Calculated properties

| Crystal | System | Functional | Remark | Gain in integrated IR intensity per cell, taken as that of one line of matching height [km/mol] |
|---|---|---|---|---|
| H/4H-SiC(0001) (1 ML, Si on-top sites) | gain peak (mostly the umbrella of CH3 bonded to Si) in the infrared difference spectrum (after less before, reacting groups only, field normal to the surface, 20 cm-1 line width) of the step Si-H* + SiMe3(NMe2) → Si-SiMe3* + HNMe2, 1.0 nm² cell | r2SCAN+rVV10 | not checked against measurements; the product may have lower forms | 7.7 |